DD-r²SCAN run on 4H-SiC, complex of a fluorine atom occupying a carbon lattice site and a phosphorus atom occupying a silicon lattice site (F_C–P_Si), ground-state structure at each charge state q (remark: not checked against measurements) finished: lowest principal value of the defect elastic dipole, q = +2, Fermi energy at the valence-band maximum (expansion positive) = -4.1 eV, elastic dipole P_mid (intermediate eigenvalue, positive for outward expansion of the crystal), charge +2, EF = VBM = 4.3 eV, largest principal value of the elastic dipole tensor in charge state +2 with the Fermi level at the VBM (positive for lattice expansion) = 16.9 eV